Relaxed structures from a DFT study of Nb on Si's site at the C core of the Lomer edge dislocation in SiC (F-43m)

They can include metastable forms and reference structures, such as a clean host or a free molecule. Learned potentials proposed many of the starting structures, and made any amorphous part.

The defect in the dipole's cell (C280NbSi279, net moment 1 μB), relaxed in r2SCAN:
560
Lattice="15.3561 -15.482 -1.5404 15.3562 15.482 1.5401 0 0 12.3218" pbc="T T T"
Si 15.318 -13.821 0.001
C 13.919 -12.651 0.001
C 16.97 -12.725 0
Si 15.755 -9.396 0.001
Si 18.832 -9.444 0.001
Si 12.749 -9.316 0.004
Si 9.745 -9.18 0.033
C 20.433 -8.356 0
C 14.282 -8.262 0.001
C 17.317 -8.305 0.001
C 8.187 -8.196 0.002
C 11.284 -8.194 0.009
Si 6.647 -5.157 0
Si 9.728 -5.157 0
Si 12.74 -5.066 0.001
Si 15.737 -4.987 0.001
Si 18.823 -4.952 0.001
Si 21.966 -4.888 0.001
Si 25.119 -4.887 0
C 8.188 -4.177 0
C 5.177 -4.057 0
C 11.199 -4.058 0
C 14.169 -3.904 0
C 17.219 -3.861 0
C 20.341 -3.795 0.001
C 26.746 -3.793 0
C 23.543 -3.697 0
Si 7.039 -1.037 0
Si 9.339 -1.036 0
Si 4.178 -0.675 0
Si 12.201 -0.675 0
Si 1.125 -0.582 0
Si 15.253 -0.583 0
Si 18.354 -0.52 0
Si 28.734 -0.518 0
Si 21.545 -0.375 0.001
Si 25.54 -0.373 0
C 15.066 -14.905 1.541
Si 14.078 -11.564 1.542
Si 17.126 -11.632 1.541
C 18.76 -10.562 1.541
C 15.665 -10.489 1.541
C 12.678 -10.374 1.541
Si 8.187 -7.173 1.547
Si 11.282 -7.173 1.548
Si 14.293 -7.192 1.542
Si 17.329 -7.192 1.541
Si 20.436 -7.205 1.541
Si 23.543 -7.21 1.54
C 6.638 -6.174 1.541
C 9.736 -6.174 1.541
C 12.785 -6.111 1.543
C 15.792 -6.081 1.541
C 18.869 -6.077 1.541
C 21.989 -6.04 1.541
Si 8.188 -3.171 1.54
Si 5.25 -3.013 1.54
Si 11.128 -3.012 1.54
Si 14.045 -2.818 1.54
Si 17.098 -2.758 1.541
Si 20.254 -2.67 1.54
Si 26.832 -2.671 1.539
Si 23.54 -2.543 1.54
C 6.772 -2.048 1.54
C 9.605 -2.048 1.54
C 3.929 -1.757 1.54
C 12.449 -1.757 1.54
C 15.469 -1.669 1.54
C 18.564 -1.613 1.54
C 28.526 -1.611 1.54
C 21.774 -1.483 1.54
C 25.314 -1.482 1.54
Si 6.237 1.436 1.54
Si 10.143 1.435 1.54
Si 3.05 1.598 1.541
Si 13.327 1.598 1.54
Si 16.412 1.661 1.541
Si 19.426 1.753 1.543
Si 27.659 1.754 1.543
C 8.187 2.407 1.54
C 4.78 2.654 1.541
C 11.596 2.655 1.539
C 14.762 2.758 1.54
C 17.812 2.831 1.54
C 20.701 3.045 1.544
C 26.385 3.046 1.544
Si 6.623 5.942 1.541
Si 9.752 5.941 1.54
Si 12.899 6.038 1.54
Si 15.975 6.085 1.541
Si 18.98 6.166 1.545
C 8.187 7.107 1.54
C 11.297 7.127 1.54
C 14.414 7.178 1.54
C 17.448 7.221 1.541
C 20.445 7.288 1.549
Si 18.992 10.415 1.541
Si 12.908 10.53 1.54
Si 15.995 10.494 1.54
C 14.514 11.623 1.54
C 17.564 11.579 1.54
Si 22.231 2.044 1.571
Si 24.853 2.046 1.571
Si 21.984 6.303 1.574
C 23.543 3.26 1.699
Si 15.316 -13.82 3.081
C 13.915 -12.652 3.081
C 16.968 -12.725 3.081
Si 15.751 -9.396 3.081
Si 18.83 -9.444 3.081
Si 12.742 -9.316 3.082
Si 9.735 -9.193 3.091
C 20.433 -8.356 3.081
C 14.279 -8.263 3.081
C 17.315 -8.306 3.081
C 8.187 -8.191 3.083
C 11.276 -8.201 3.083
Si 6.648 -5.155 3.082
Si 9.728 -5.154 3.081
Si 12.741 -5.064 3.082
Si 15.737 -4.987 3.081
Si 18.823 -4.952 3.081
Si 21.965 -4.888 3.081
Si 25.119 -4.888 3.08
C 8.188 -4.175 3.08
C 5.176 -4.056 3.081
C 11.199 -4.056 3.08
C 14.169 -3.902 3.081
C 17.219 -3.86 3.081
C 20.341 -3.795 3.08
C 26.747 -3.793 3.08
C 23.543 -3.698 3.08
Si 7.039 -1.037 3.08
Si 9.339 -1.036 3.08
Si 4.178 -0.675 3.081
Si 12.201 -0.675 3.08
Si 1.125 -0.582 3.081
Si 15.253 -0.582 3.081
Si 18.354 -0.521 3.082
Si 28.734 -0.519 3.081
Si 21.543 -0.39 3.09
Si 25.542 -0.388 3.09
C 5.896 0.377 3.081
C 10.481 0.377 3.08
C 2.798 0.516 3.081
C 13.579 0.516 3.08
C 16.667 0.577 3.08
C 19.761 0.671 3.082
C 27.327 0.672 3.082
C 22.725 1.038 3.101
C 24.361 1.039 3.1
Si 8.188 3.577 3.08
Si 4.909 3.761 3.081
Si 11.467 3.761 3.08
Si 14.605 3.85 3.08
Si 17.651 3.917 3.082
Si 20.601 4.099 3.088
Si 26.483 4.1 3.088
C 6.596 4.78 3.081
C 9.778 4.78 3.08
C 12.97 4.921 3.08
C 16.065 4.994 3.08
C 19.051 5.108 3.082
C 22.007 5.275 3.093
C 25.077 5.275 3.093
Si 11.294 8.276 3.08
Si 14.402 8.289 3.08
Si 17.438 8.289 3.082
Si 20.448 8.309 3.089
C 9.742 9.443 3.08
C 12.862 9.406 3.08
C 15.939 9.402 3.081
C 18.946 9.372 3.083
Si 14.634 12.724 3.08
Si 17.688 12.664 3.081
C 16.265 13.814 3.081
Si 23.542 4.309 3.154
C 15.066 -14.905 4.621
Si 14.076 -11.564 4.621
Si 17.125 -11.631 4.621
C 18.76 -10.562 4.621
C 15.664 -10.489 4.621
C 12.677 -10.374 4.621
Si 8.187 -7.173 4.621
Si 11.279 -7.176 4.621
Si 14.292 -7.192 4.621
Si 17.328 -7.193 4.621
Si 20.436 -7.206 4.621
Si 23.543 -7.21 4.621
C 6.638 -6.172 4.621
C 9.736 -6.172 4.621
C 12.782 -6.113 4.621
C 15.791 -6.082 4.621
C 18.868 -6.078 4.621
C 21.988 -6.041 4.621
Si 8.188 -3.17 4.621
Si 5.25 -3.012 4.621
Si 11.128 -3.012 4.621
Si 14.046 -2.817 4.621
Si 17.098 -2.758 4.621
Si 20.252 -2.675 4.623
Si 26.833 -2.675 4.622
Si 23.54 -2.547 4.623
C 6.772 -2.047 4.621
C 9.605 -2.047 4.621
C 3.928 -1.756 4.621
C 12.449 -1.757 4.621
C 15.47 -1.669 4.621
C 18.564 -1.614 4.621
C 28.527 -1.612 4.621
C 21.771 -1.494 4.625
C 25.318 -1.493 4.625
Si 6.236 1.436 4.621
Si 10.144 1.435 4.62
Si 3.049 1.599 4.621
Si 13.328 1.598 4.62
Si 16.415 1.662 4.621
Si 19.432 1.755 4.622
Si 27.652 1.756 4.622
Si 22.251 2.074 4.632
Si 24.833 2.075 4.631
C 8.187 2.407 4.621
C 4.779 2.654 4.621
C 11.597 2.655 4.62
C 14.764 2.758 4.62
C 17.815 2.83 4.621
C 20.702 3.044 4.622
C 26.384 3.044 4.622
C 23.543 3.312 4.649
Si 6.623 5.942 4.621
Si 9.752 5.941 4.62
Si 12.9 6.037 4.62
Si 15.979 6.085 4.621
Si 18.987 6.165 4.623
Si 21.994 6.288 4.631
C 8.187 7.107 4.621
C 11.298 7.127 4.62
C 14.415 7.178 4.62
C 17.451 7.219 4.621
C 20.454 7.282 4.623
Si 18.991 10.418 4.622
Si 12.908 10.53 4.62
Si 15.995 10.495 4.621
C 14.513 11.623 4.621
C 17.563 11.581 4.621
Si 15.316 -13.82 6.161
C 13.915 -12.652 6.161
C 16.968 -12.725 6.161
Si 15.751 -9.396 6.161
Si 18.83 -9.444 6.161
Si 12.742 -9.316 6.159
Si 9.735 -9.193 6.151
C 20.433 -8.356 6.161
C 14.279 -8.263 6.161
C 17.315 -8.306 6.161
C 8.187 -8.191 6.159
C 11.276 -8.201 6.159
Si 6.648 -5.155 6.16
Si 9.728 -5.154 6.16
Si 12.741 -5.064 6.16
Si 15.736 -4.987 6.161
Si 18.822 -4.954 6.161
Si 21.965 -4.89 6.161
Si 25.119 -4.889 6.161
C 8.188 -4.175 6.161
C 5.176 -4.056 6.161
C 11.199 -4.056 6.161
C 14.169 -3.903 6.161
C 17.218 -3.861 6.161
C 20.339 -3.799 6.161
C 26.749 -3.798 6.161
C 23.543 -3.701 6.161
Si 7.039 -1.037 6.161
Si 9.339 -1.036 6.161
Si 4.177 -0.675 6.161
Si 12.202 -0.675 6.161
Si 1.125 -0.581 6.161
Si 15.253 -0.582 6.161
Si 18.354 -0.52 6.161
Si 28.733 -0.518 6.161
Si 21.546 -0.381 6.162
Si 25.538 -0.38 6.161
C 5.896 0.377 6.161
C 10.481 0.377 6.161
C 2.798 0.516 6.162
C 13.58 0.516 6.16
C 16.667 0.577 6.161
C 19.761 0.671 6.161
C 27.326 0.672 6.161
C 22.724 1.054 6.162
C 24.362 1.055 6.162
Si 8.188 3.577 6.161
Si 4.909 3.761 6.161
Si 11.467 3.761 6.16
Si 14.606 3.85 6.16
Si 17.653 3.917 6.161
Si 20.605 4.099 6.161
Si 26.479 4.1 6.161
Si 23.542 4.293 6.162
C 6.596 4.78 6.161
C 9.778 4.78 6.16
C 12.971 4.921 6.16
C 16.066 4.994 6.16
C 19.053 5.108 6.161
C 22.01 5.273 6.161
C 25.075 5.273 6.161
Si 11.294 8.276 6.16
Si 14.403 8.289 6.16
Si 17.439 8.289 6.161
Si 20.452 8.305 6.161
C 9.742 9.442 6.16
C 12.863 9.406 6.16
C 15.94 9.401 6.161
C 18.948 9.37 6.161
Si 14.634 12.724 6.161
Si 17.688 12.665 6.161
C 16.264 13.815 6.161
C 15.066 -14.905 7.701
Si 14.078 -11.564 7.7
Si 17.126 -11.632 7.701
C 18.76 -10.562 7.702
C 15.665 -10.489 7.702
C 12.678 -10.374 7.701
Si 8.187 -7.173 7.695
Si 11.282 -7.173 7.693
Si 14.293 -7.192 7.7
Si 17.329 -7.192 7.702
Si 20.436 -7.206 7.702
Si 23.543 -7.21 7.702
C 6.638 -6.174 7.701
C 9.736 -6.174 7.701
C 12.785 -6.111 7.699
C 15.791 -6.081 7.701
C 18.869 -6.078 7.702
C 21.988 -6.041 7.702
Si 8.188 -3.171 7.702
Si 5.25 -3.013 7.702
Si 11.128 -3.012 7.701
Si 14.045 -2.818 7.701
Si 17.098 -2.758 7.701
Si 20.252 -2.675 7.7
Si 26.833 -2.675 7.7
Si 23.54 -2.548 7.7
C 6.772 -2.048 7.702
C 9.605 -2.048 7.702
C 3.929 -1.757 7.702
C 12.449 -1.757 7.701
C 15.469 -1.669 7.701
C 18.563 -1.615 7.701
C 28.527 -1.612 7.701
C 21.771 -1.494 7.698
C 25.318 -1.493 7.698
Si 6.236 1.436 7.701
Si 10.144 1.435 7.701
Si 3.049 1.599 7.702
Si 13.328 1.599 7.701
Si 16.415 1.662 7.701
Si 19.432 1.755 7.7
Si 27.652 1.756 7.7
Si 22.251 2.074 7.692
Si 24.833 2.075 7.692
C 8.187 2.408 7.701
C 4.779 2.654 7.702
C 11.597 2.655 7.7
C 14.763 2.758 7.7
C 17.815 2.83 7.701
C 20.702 3.044 7.701
C 26.384 3.045 7.7
C 23.542 3.312 7.674
Si 6.623 5.942 7.701
Si 9.752 5.942 7.701
Si 12.9 6.038 7.7
Si 15.979 6.085 7.7
Si 18.987 6.165 7.699
Si 21.994 6.288 7.691
C 8.187 7.107 7.701
C 11.298 7.127 7.701
C 14.415 7.178 7.701
C 17.451 7.219 7.701
C 20.454 7.282 7.699
Si 18.991 10.418 7.7
Si 12.909 10.528 7.701
Si 15.996 10.495 7.701
C 14.514 11.623 7.701
C 17.563 11.58 7.701
Si 15.318 -13.821 9.241
C 13.919 -12.651 9.241
C 16.97 -12.725 9.242
Si 15.755 -9.396 9.241
Si 18.832 -9.444 9.242
Si 12.749 -9.316 9.238
Si 9.745 -9.18 9.209
C 20.433 -8.356 9.242
C 14.282 -8.262 9.241
C 17.317 -8.305 9.242
C 8.187 -8.196 9.24
C 11.284 -8.194 9.233
Si 6.647 -5.157 9.242
Si 9.728 -5.157 9.242
Si 12.74 -5.066 9.241
Si 15.737 -4.987 9.242
Si 18.823 -4.953 9.242
Si 21.965 -4.888 9.242
Si 25.119 -4.888 9.242
C 8.188 -4.177 9.242
C 5.177 -4.058 9.242
C 11.199 -4.058 9.242
C 14.168 -3.904 9.242
C 17.219 -3.861 9.242
C 20.341 -3.795 9.243
C 26.747 -3.793 9.242
C 23.543 -3.698 9.242
Si 7.039 -1.037 9.242
Si 9.339 -1.036 9.241
Si 4.178 -0.675 9.242
Si 12.201 -0.675 9.241
Si 1.125 -0.582 9.241
Si 15.252 -0.583 9.241
Si 18.354 -0.521 9.241
Si 28.734 -0.519 9.241
Si 21.543 -0.39 9.234
Si 25.542 -0.388 9.233
C 5.896 0.377 9.242
C 10.481 0.377 9.241
C 2.798 0.516 9.242
C 13.579 0.516 9.241
C 16.666 0.577 9.241
C 19.761 0.671 9.24
C 27.327 0.672 9.241
C 22.725 1.038 9.223
C 24.361 1.039 9.223
Si 8.188 3.577 9.241
Si 4.909 3.761 9.242
Si 11.467 3.761 9.241
Si 14.605 3.85 9.24
Si 17.651 3.917 9.239
Si 20.602 4.099 9.235
Si 26.483 4.1 9.234
Si 23.542 4.309 9.169
C 6.596 4.781 9.242
C 9.778 4.78 9.241
C 12.97 4.921 9.241
C 16.065 4.994 9.241
C 19.051 5.109 9.241
C 22.007 5.275 9.23
C 25.077 5.275 9.229
Si 11.294 8.276 9.241
Si 14.402 8.289 9.241
Si 17.438 8.289 9.24
Si 20.448 8.309 9.234
C 9.742 9.442 9.242
C 12.862 9.406 9.242
C 15.94 9.402 9.241
C 18.946 9.372 9.239
Si 14.634 12.723 9.241
Si 17.688 12.664 9.242
C 16.265 13.814 9.242
C 23.543 3.261 10.625
Si 21.984 6.303 10.749
C 15.066 -14.904 10.782
Si 14.094 -11.566 10.782
Si 17.131 -11.632 10.782
C 18.763 -10.562 10.782
C 15.674 -10.488 10.782
C 12.702 -10.373 10.782
Si 8.187 -7.177 10.782
Si 11.279 -7.179 10.782
Si 14.293 -7.192 10.782
Si 17.329 -7.192 10.782
Si 20.436 -7.205 10.782
Si 23.543 -7.21 10.782
C 6.639 -6.178 10.782
C 9.735 -6.178 10.782
C 12.782 -6.115 10.782
C 15.791 -6.082 10.782
C 18.869 -6.078 10.782
C 21.989 -6.04 10.782
Si 8.188 -3.171 10.782
Si 5.25 -3.013 10.782
Si 11.128 -3.013 10.782
Si 14.045 -2.818 10.782
Si 17.098 -2.758 10.782
Si 20.253 -2.67 10.783
Si 26.832 -2.671 10.782
Si 23.54 -2.543 10.783
C 6.772 -2.048 10.782
C 9.605 -2.048 10.782
C 3.929 -1.757 10.782
C 12.449 -1.757 10.781
C 15.469 -1.669 10.782
C 18.564 -1.613 10.782
C 28.526 -1.611 10.782
C 21.774 -1.483 10.783
C 25.314 -1.482 10.783
Si 6.237 1.436 10.782
Si 10.143 1.435 10.781
Si 3.05 1.598 10.782
Si 13.327 1.598 10.781
Si 16.412 1.661 10.781
Si 19.426 1.753 10.779
Si 27.658 1.754 10.779
Si 22.232 2.045 10.752
Si 24.853 2.046 10.752
C 8.187 2.407 10.781
C 4.78 2.654 10.782
C 11.596 2.655 10.781
C 14.762 2.758 10.781
C 17.812 2.831 10.781
C 20.7 3.045 10.779
C 26.385 3.046 10.778
Si 6.623 5.942 10.782
Si 9.752 5.941 10.781
Si 12.899 6.038 10.781
Si 15.975 6.085 10.78
Si 18.98 6.166 10.778
C 8.187 7.107 10.782
C 11.297 7.127 10.781
C 14.414 7.178 10.781
C 17.448 7.221 10.781
C 20.445 7.288 10.773
Si 18.992 10.415 10.781
Si 12.908 10.53 10.782
Si 15.996 10.494 10.782
C 14.514 11.623 10.782
C 17.564 11.579 10.782
C 5.896 0.377 12.322
C 10.481 0.377 12.321
C 2.798 0.516 12.322
C 13.579 0.516 12.321
C 16.667 0.577 12.321
C 19.761 0.675 12.322
C 27.327 0.676 12.322
C 22.724 1.082 12.322
C 24.363 1.083 12.322
Si 8.188 3.577 12.322
Si 4.911 3.761 12.322
Si 11.466 3.761 12.321
Si 14.599 3.85 12.321
Si 17.635 3.915 12.322
Si 20.555 4.082 12.322
Si 26.528 4.084 12.322
Nb 23.54 4.244 12.323
C 6.597 4.78 12.322
C 9.777 4.78 12.321
C 12.967 4.921 12.321
C 16.056 4.995 12.321
C 19.028 5.11 12.322
C 21.898 5.338 12.322
C 25.186 5.336 12.322
Si 11.294 8.276 12.322
Si 14.402 8.289 12.322
Si 17.438 8.289 12.322
Si 20.451 8.303 12.322
C 9.742 9.443 12.322
C 12.862 9.406 12.322
C 15.94 9.402 12.322
C 18.949 9.367 12.322
Si 14.634 12.724 12.322
Si 17.688 12.664 12.322
C 16.265 13.814 12.322
